[HSE06 on r2SCAN geometries] amorphous phase of In-Ga-Zn-O with 2:2:1 cation stoichiometry, H atom (of a hydroxyl; nearest O at 0.989 and 1.82 Å; its O has Zn at 2.01 Å (which has 4 O), In at 2.25 Å (5 O), In at 2.27 Å (6 O)) at interstitial H (charge -1; as a hydroxyl; nearest metals Zn at 2.6 Å, In at 2.7 Å, In at 2.8 Å, In at 3.0 Å and Ga at 3.2 Å) (remark: such values missed their lab check, which had only other elements; a learned potential made the glass; metals trap two of the electrons, and in HSE06 such forms are almost never as stable as charge +1; includes a lasting rearrangement of the glass): ²H QCC (C_Q) = 0.226 MHz, quadrupolar asymmetry = 0.02
[r2SCAN with semicore states] underdense amorphous InGaZnO₄ of density 5.24 g/cm³, In atom (bonded to 6 O at 2.09 to 2.24 Å), non-defective cell, melt-quench realization 6 (remark: such values missed their lab check, which had only other elements; a learned potential made the glass): quadrupole coupling constant C_Q of ¹¹⁵In = 138 MHz
[DFT (PBEsol)] β-Si₃N₄(0001) with surface densities of 6.0 nm⁻² for NH₂ and 6.0 nm⁻² for NH, band of the rock of NH2 bonded to Si (one mode per cell) at the reacting site after the step N-H* + SiMe3Cl → N-SiMe2Cl* + CH4, computational cell 1.5 nm² in area (remark: not checked against measurements; the product may have lower forms; less sure, as it couples to atoms that were held): integrated IR absorption intensity per cell, polarised along the surface normal = 3.3 km/mol
[r2SCAN meta-GGA] amorphous phase of In-Ga-Zn-O with 1:4:1 cation stoichiometry, O atom (bonded to 3 Ga; to 1 In and 2 Ga without the defect; 1.75 Å from the defect) at an O vacancy (charge +2; the missing O was bonded to 1 In and 2 Ga; nearest metals Ga at 1.7 Å, Ga at 2.1 Å, In at 2.8 Å, Zn at 3.0 Å and Ga at 3.4 Å) (remark: such values missed their lab check; a learned potential made the glass): ¹⁷O quadrupole coupling C_Q (eQV_zz/h) = 4.99 MHz, quadrupolar asymmetry = 0.12
[rev-vdW-DF2//r2SCAN+rVV10] GaSb(110) clean surface, reaction Sn (adatom) + Ga (top layer) → Sn (top layer) + Ga (adatom) (an adatom's exchange into the top layer), slab model with a 1.58 nm² lateral cell (remark: not checked against measurements): net energy change on reaction, ΔE = -0.19 eV
[r2SCAN with HSE06 band edges] rutile stannic oxide, Cl interstitial, dopant-favourable growth limit, μ_Cl − μ_Cl(elemental) = -1.2 eV (remark: a lower state may be missing; not checked against measurements): energy of formation for net charge +2 with the electron chemical potential at the VBM = 3.92 eV, energy of formation for net charge +1 with the electron chemical potential at the VBM = 4.55 eV, energy of formation for net charge -1 with the electron chemical potential at the VBM = 9.48 eV, defect formation energy with EF halfway between the VBM and CBM = 5.98 eV
[r2SCAN-D4//ωB97X-D3(BJ)] gas-phase dissociative electron attachment e⁻ + SiCl2(OtBu) → SiCl2⁻ + OtBu (remark: not checked against measurements): thermochemical threshold at 0 K = 1.88 eV
[transition-state theory on HSE06-D3(BJ)//r2SCAN+rVV10] amorphous SiO2 with 4.1 OH per nm², reaction O-H* + Ru(dmbd)(CO)3 → O-Ru(CO)3(dmbd·H)* (Ru(dmbd)(CO)3 = tricarbonyl(2,3-dimethylbutadiene)ruthenium) at a full inhibitor layer of acetic acid (bound by AcOH + OH* → C2H3O2* + H2O; 3.4 per nm²), 1.45 nm² cell, gas at 10 Pa (remark: not checked against measurements; one patch of a glass that a learned potential made; the slab has a lower form; with estimated vibrations): log10(k/s⁻¹) from the adsorbed state at 250 °C = -13.6
[r2SCAN+rVV10 on rev-vdW-DF2 geometries] adsorbate-free anatase TiO₂(101), ordered monolayer of the alcohol C8H18O (R-OH → RO* + H*, R = octyl, H* on a surface anion), 5.17 molecules/nm², 2 per cell (remark: this kind of calculation missed its lab check; such changes were mostly too negative; protons moved, so the layer isn't quite the equation's product): surface-dipole contribution to the work function change on coating (vacuum-level step, no band bending) = -1.75 eV
[scalar-relativistic r2SCAN] Te–Tl pair (neutral atoms, isolated), lowest electronic state found, unrestricted calculation: ⟨S²⟩ value at R = 0.4 Å = 3.76, ⟨S²⟩ value at R = 0.45 Å = 3.76, ⟨S²⟩ value at R = 0.5 Å = 3.76, ⟨S²⟩ value at R = 0.6 Å = 8.76, ⟨S²⟩ value at R = 0.7 Å = 3.76, ⟨S²⟩ value at R = 0.8 Å = 3.76
[ωB97M-V//ωB97X-D3(BJ)] gaseous AlFI⁻, anion of: fluoroiodoaluminium: lowest-energy spin multiplicity = 1
[rev-vdW-DF2] the reaction Pt(CH3)3Cp(g) + SiH3CH3(g) → PtSi(s) + CpH(g) + 2 C2H4(g) + 3 H2(g) (remark: this method missed its lab check, putting depositions too far uphill): reaction energy (electronic) = -0.38 eV, ΔG at 200 °C with each gas at 1 bar = -3.08 eV, ΔG at 300 °C with each gas at 1 bar = -3.56 eV, ΔG at 400 °C with each gas at 1 bar = -4.03 eV
[HSE06-D3(BJ)//r2SCAN+rVV10] Si(100)(2×1)-Cl, one Cl atop each dimer atom, etch step (*Si)GeCl3 + HCl(g) → *SiH + GeCl4(g) (HCl breaking the last Ge-Si back bond; once the site has reacted with 2 Cl2; Ge in place of the reacting Si atom), periodic surface cell, 1.18 nm² in area (remark: r2SCAN+rVV10 missed its lab check on barriers; includes the strain of a crowded layer): barrier height above an intermediate = 0.71 eV, relative energy of the transition state, with the separated reactants as zero = 0.26 eV, reverse barrier from the adsorbed products = 2.63 eV
[ωB97X-D3(BJ)] gaseous TaClBr2⁺, doublet, cation of: dibromochlorotantalum: tantalum–chlorine distance = 2.204 Å, center–ligand internuclear distance R(Ta–Br) = 2.341 Å, bond angle ∠(Br–Ta–Br) = 120 deg, angle Br-Ta-Cl = 120 deg
[r2SCAN+rVV10] Ru(0001) slab, initially bare, with F surface coverage of 5.3 atoms per square nanometre, removal of one surface atom as Ru(g), periodic surface cell, 0.76 nm² in area (remark: not checked against measurements; an upper bound): E_rem, lowest value among the sites found, any ligands sourced from the surface = 7.37 eV
[ωB97M-V/SMD//B3LYP-D4] the third transition state in the aqueous cleavage of the Si-O bond of Si(OH)2F-OSi(OH)3 (a cluster model of SiO2) by HF2⁻, 3 further explicit waters, etchant at 1 mol/L, associative path; at this point: Si-O breaks: Wiberg bond order (WBO) of the silicon–oxygen bond to the leaving group = 0.21, net atomic charge of the silicon centre from intrinsic atomic orbitals = 2.01 e, leaving O atom charge (IAO) = -0.90 e
[ωB97M-V without VV10//ωB97X-D3(BJ)] gaseous Ir(allyl)2, name: bis(allyl)iridium: permanent dipole moment = 0.28 D
[DFT (PBEsol)] iron-doped HfO₂, monoclinic P21/c polymorph, 18.8% cation-site substitution, 4.69% of O sites vacant as compensation, zero external stress, random alloy modelled by one Hf₂₆Fe₆O₆₁ SQS (remark: the gap is narrow, which makes responses unsure; an electronic state is unsure): direction-averaged clamped-strain static permittivity = 19.4, lowest eigenvalue of the clamped static dielectric tensor = 16.6, middle principal static relative permittivity at fixed strain = 20.4, largest principal static εr at constant strain = 21.1
[transition-state theory with Eckart tunneling on ωB97M-V//ωB97X-D3(BJ)] gas-phase silylation Ru(C2H5)Cp(CO)2 + SiH4 → Ru(SiH3)Cp(CO)2 + C2H6 (remark: not checked against measurements; part of the path wasn't followed, so the barrier may be higher): log10 k_HPL at 100 °C (k in cm³/molecule/s) = -35.7, log10 k_HPL at 200 °C (k in cm³/molecule/s) = -30.9, log10 k_HPL at 300 °C (k in cm³/molecule/s) = -27.7, log10 k_HPL at 400 °C (k in cm³/molecule/s) = -25.5
[BEEF-vdW on rescaled rev-vdW-DF2 geometries] Al-terminated RuAl(100) surface with one Al atom at 2.8 Å depth replaced by Sn (remark: the same calculation in rev-vdW-DF2 missed its lab check on pure metals): Sn-for-Al substitution energy vs. α-Sn(s) and Al(s) = 1.47 eV, seg. energy (ref. like site at depth 5.8 Å, negative favors this site) = 0.07 eV
[ωB97M-V/SMD//B3LYP-D4 with no outer waters] aqueous conversion of [Hf(HPO4)(H2O)6]²⁺ (dodecahedral, singlet, ligand bound by 2 phosphoryl O, protonated at phosphoryl O) to [Hf(H2PO4)(OH)(H2O)4]²⁺ (pentagonal bipyramidal, singlet, ligand bound by 2 phosphoryl O, protonated at phosphoryl O ×2), balanced by liquid water; ligand, in any protonation state: phosphate (remark: not checked against measurements): change in standard Gibbs free energy at 25 °C = 0.4 kJ/mol
[HSE06 on r2SCAN geometries] amorphous phase of In-Ga-Zn-O with 1:2:1 cation stoichiometry, Ga atom (neighbours O at 1.90, 1.94, 1.96, 1.99 and 2.09 Å; nearest metal In at 2.87 Å; 3.3 Å from the defect) at interstitial H (charge 0; as H on metal; nearest metals Zn at 1.7 Å, Ga at 2.5 Å, Ga at 2.8 Å, Ga at 2.9 Å and In at 2.9 Å) (remark: a learned potential made the glass; this form is never the stable one in HSE06): atomic s spin population ρs in the PAW sphere = -0.001 electrons, l = 1 projected spin population in the atom's PAW augmentation sphere = -0.001 electrons, d-projected spin population within the atomic PAW sphere = 0.001 electrons
[r2SCAN+rVV10] SiH₄-adsorbed hydroxylated bixbyite Y₂O₃ (111) surface, 3.1 bridging OH groups/nm², associative (non-dissociative) adsorption at 0.52 nm⁻²: min. d(H–Y), adsorbate H to surface Y = 2.38 Å, min. d(Si–O), adsorbate Si to surface O = 1.78 Å, maximum change in Si–H bond length upon adsorption = 0.075 Å
[CCSD(T)//ωB97X-D3(BJ)] the gas-phase silylation WF6 + Si2H6 → W(SiH3)F5 + SiH3F (remark: not checked against measurements): ΔH_rxn at 298 K = 28.2 kJ/mol
[harmonic transition-state theory on optB88-vdW//rev-vdW-DF2] CH₃NCH* dissociation into CH₃N* + CH* on the silicon-terminated (210) surface of TiSi (b < c < a setting) (remark: the same calculation in rev-vdW-DF2 missed its lab check on barriers): log10 of the forward rate coefficient in s⁻¹ at 200 °C = 4.9, log10 of the forward rate coefficient in s⁻¹ at 300 °C = 6.4, log10 of the forward rate coefficient in s⁻¹ at 400 °C = 7.5, log10 of the reverse rate coefficient in s⁻¹ per surface site at 300 °C, for unit coverages of the reacting species = -2.2
[DFT (PBEsol)] cubic Al (aluminium) (space group No. 225), exchange of a solute Mo atom with a neighboring Al vacancy, jump distance 2.83 Å, fractional displacement (0, 0.5, 0.5) (remark: not checked against measurements): energy barrier Eb = 1.98 eV
[DD-r2SCAN + one-dimensional multiphonon theory with HSE06 coupling] zinc-blende indium(III) phosphide (space group No. 216), vacant P site, total magnetic moment 0 μB for q = +1 and 1 μB for q = 0 (remark: one charge is never the lowest (negative U); other routes probably dominate; such values missed their lab check badly, and real capture can be far faster): direct multiphonon electron capture cross-section at 300 K, charge state +1 = 1.9e-14 cm²
[r2SCAN+rVV10//rev-vdW-DF2] dissociation of adsorbed TiCl₂ into adsorbed TiCl and Cl on the N/Ti-terminated TiN(100) surface (remark: the same calculation in rev-vdW-DF2 missed its lab check; the saddle has no imaginary mode on a rigid slab): energy barrier for the surface reaction from the adsorbed initial state = 1.62 eV
[RPBE//r2SCAN+rVV10] Ge(001)-(2×1):Cl, reaction GeH4(g) + Cl* → H* + GeH3Cl(g) (exchange with a surface group; the two bonds swap partners) at a surface Sn atom next to Ge, slab model with a 2.56 nm² lateral cell (remark: not checked against measurements): activation energy with respect to the adsorbed reactant = 1.50 eV, ΔE‡ measured from the infinitely separated reactants = 1.84 eV, reverse barrier from the adsorbed products = 0.99 eV, overall barrier height, largest energy difference between any state and a later, higher one, counting desorption = 1.84 eV
[optB88-vdW//rev-vdW-DF2] breakdown of CH₃NC(CH₃)(O)NCH₃ already adsorbed on nickel (111) into CH₃NC(CH₃)O* and CH₃N* (remark: the same calculation in rev-vdW-DF2 missed its lab check): energy barrier for the surface reaction from the adsorbed initial state = 0.26 eV
[ωB97M-V//ωB97X-D3(BJ)] gaseous AuMe(PF3), name: methyl(trifluorophosphine)gold: E(cation, optimized) − E(cation, neutral geometry) = -0.38 eV
[scalar-relativistic r2SCAN] Zr–Pt pair (neutral atoms, isolated), lowest-energy state found, classical scattering from the repulsive branch, Zr incident on Pt at rest, as a function of laboratory energy (remark: not checked against measurements): nuclear stopping power per unit atomic number density at 147 eV = 313 eV Å², nuclear stopping power per unit atomic number density at 440 eV = 634 eV Å², nuclear stopping power per unit atomic number density at 1468 eV = 1250 eV Å², nuclear stopping power per unit atomic number density at 4403 eV = 2090 eV Å²